DFT results

transition-state theory on optB88-vdW//r2SCAN+rVV10 gives the reaction [C2H3O2]* + Ru(tmm)(CO)3 → [C2H3O2]Ru(tmm)(CO)2* + CO (Ru(tmm)(CO)3 = tricarbonyl(trimethylenemethane)ruthenium) at a full inhibitor layer of acetic acid (bound by AcOH + OH* → C2H3O2* + H2O; 0.7 per nm²) on SiOCH, modeled as methylated amorphous SiO₂ with 2.8 Si-CH₃ and 1.4 OH per nm² (10 Pa gas pressure, 1.45 nm² cell) (remark: not checked against measurements; an unconfirmed saddle; one patch of a glass that a learned potential made; the slab may have a lower form; with estimated vibrations) a log10(net TOF / s⁻¹) at 150 °C, without competing reactions of -16.9, a log10(net TOF / s⁻¹) at 250 °C, without competing reactions of -13.8 and a log10(net TOF / s⁻¹) at 350 °C, without competing reactions of -11.6.
transition-state theory on ωB97M-V//r2SCAN+rVV10 gives the reaction [C4H12NSi]* + Mo(cht)(CO)3 → [C4H12NSi]Mo(cht)(CO)2* + CO (Mo(cht)(CO)3 = tricarbonyl(cycloheptatriene)molybdenum) at a full inhibitor layer of bis(dimethylamino)dimethylsilane (bound by SiMe2(NMe2)2 + H* → SiC4H12N* + C2H7N; 1.8 per nm²), less one molecule per cell, on a-Al₂O₃ (7.2 OH/nm²) (10 Pa gas pressure, 1.11 nm² cell) (remark: not checked against measurements; from a constrained structure, not a true saddle; one patch of a glass that a learned potential made; the constraint may raise the top; the slab has a lower form; with estimated vibrations) a log10(net TOF / s⁻¹) at 150 °C, without competing reactions of -8.8, a log10(net TOF / s⁻¹) at 250 °C, without competing reactions of -7.6 and a log10(net TOF / s⁻¹) at 350 °C, without competing reactions of -6.7.
transition-state theory on optB88-vdW//r2SCAN+rVV10 predicts that the reaction Hf(OtBu)4 → Hf(OtBu)3* + OtBu* (Hf(OtBu)4 = tetrakis(tert-butoxo)hafnium) at a full inhibitor layer of pyridine (bound by pyridine → C5H4N* + ½ H2; 4.7 per nm²), less one molecule per cell, on clean Cu(111) surface (10 Pa gas pressure, 1.48 nm² cell) (remark: not checked against measurements; a surface atom is drawn up, over an unknown barrier; from a constrained structure, not a true saddle; the final products' energy is unknown; with estimated vibrations) has a log10(net TOF / s⁻¹) at 150 °C, without competing reactions of -31.3, a log10(net TOF / s⁻¹) at 250 °C, without competing reactions of -26.2 and a log10(net TOF / s⁻¹) at 350 °C, without competing reactions of -22.6.
transition-state theory on r2SCAN+rVV10 predicts that the reaction MoO2Cl2 → MoOCl2* + O* on Ru(0001) with O adatoms occupying 25% of the hcp hollow sites in a (2×2) array (10 Pa gas pressure, 1.01 nm² cell) (remark: this method missed its lab check on sticking probabilities; a higher saddle may lie on the way; the product can fall back, so it assumes a further step that takes 1 s; with estimated vibrations) has a log10(net TOF / s⁻¹) at 150 °C, without competing reactions of -5.9, a log10(net TOF / s⁻¹) at 250 °C, without competing reactions of -4.7, a log10(net TOF / s⁻¹) at 350 °C, without competing reactions of -3.9 and a log10(net TOF / s⁻¹) at 450 °C, without competing reactions of -3.3.